Crystal	Symmetry	System	Method	Result
MnPd3O4	Pm-3n	-	r2SCAN	calculated gap between occupied and unoccupied bands at the sampled k-points (may overestimate the band gap, reported as 0 below 0.1 eV) 0.00 eV
Fe<sub>2</sub>CoAu	P4/mmm, tetragonal	-4.5% biaxial strain in the (110) plane	PBEsol	calculated band gap E<sub>g</sub> 0.0 eV